Simulation summary

r2SCAN+D4 gives Sb4As2Te3 (C2) a formation energy from the elements of -0.04 eV/atom.

r2SCAN+rVV10 predicts that Dy5F7S4 (I4/mmm) has a formation energy from the elements of -3.66 eV/atom.

r2SCAN gives Cu3TeSe2 (Imm2) a formation energy from the elements of -0.13 eV/atom.

r2SCAN predicts that ScNiAl2 (Cmcm) has a formation energy from the elements of -0.69 eV/atom.

r2SCAN gives CaCdP2Sn (R-3m) a formation energy from the elements of -0.64 eV/atom.

r2SCAN predicts that Cr9C7N2 (Immm) has a formation energy from the elements of -0.06 eV/atom.

r2SCAN predicts that AsGe2O6 (P42/mnm) has a formation energy from the elements of -1.46 eV/atom.

r2SCAN predicts that calcite-type AlBO3 has a formation energy from the elements of -2.96 eV/atom.

r2SCAN predicts that Heusler GaLiPd2 has a formation energy from the elements of -0.70 eV/atom.

r2SCAN gives B3Mo (R-3m) a formation energy from the elements of -0.34 eV/atom.

r2SCAN+rVV10 gives CaPb3Te4 (Pm-3m) a formation energy from the elements of -0.84 eV/atom.

r2SCAN predicts that Li2N2W (R3m) has a formation energy from the elements of -0.80 eV/atom.

r2SCAN gives Be2N3P (Cmc21) a formation energy from the elements of -1.17 eV/atom.

PBEsol gives GePaTc (Pnma) a formation energy from the elements of -0.52 eV/atom.

r2SCAN gives S4Y3 (I4/mmm) a formation energy from the elements of -2.35 eV/atom.

HSE06 predicts that Cu2GeO3 (Amm2) has a formation energy from the elements of -0.95 eV/atom.

r2SCAN predicts that Cu2LaSn2 (P4/nmm) has a formation energy from the elements of -0.50 eV/atom.

r2SCAN gives MgIn (I41/a) a formation energy from the elements of -0.09 eV/atom.

PBEsol predicts that Mg2Rh3Sb (R-3m) has a formation energy from the elements of -0.37 eV/atom.

r2SCAN predicts that B6BaGe2 (R3m) has a formation energy from the elements of -0.13 eV/atom.

r2SCAN predicts that CPTa2 (P63/mmc) has a formation energy from the elements of -0.83 eV/atom.

r2SCAN gives CuVF4 (P21/c) a formation energy from the elements of -2.54 eV/atom.

r2SCAN predicts that Nb2O6Pb (Pbcn) has a formation energy from the elements of -2.59 eV/atom.

r2SCANh gives SrCaHgGe (P4/nmm) a formation energy from the elements of -0.65 eV/atom.

r2SCAN predicts that HfTeV (P4/nmm) has a formation energy from the elements of -0.45 eV/atom.

r2SCAN predicts that Rh2Si (Fm-3m) has a formation energy from the elements of -0.74 eV/atom.

r2SCAN predicts that AlLi2NbO4 (P63/mmc) has a formation energy from the elements of -2.75 eV/atom.

HSE06 gives As4CaGa4La2O2 (P-3m1) a formation energy from the elements of -1.50 eV/atom.

r2SCAN gives O7Ti2Tl2 (Fd-3m) a formation energy from the elements of -2.09 eV/atom.

r2SCAN gives FKO2Ta (P3121) a formation energy from the elements of -2.82 eV/atom.

r2SCAN+rVV10 gives HfNNbOS2 (P21) a formation energy from the elements of -1.94 eV/atom.

r2SCAN+rVV10 predicts that Al5H2NO10 (P-1) has a formation energy from the elements of -2.49 eV/atom.